Sm2TbYN4 in No. 10 was studied in r²SCAN, where its conduction-band effective mass equals 0.17 m_0.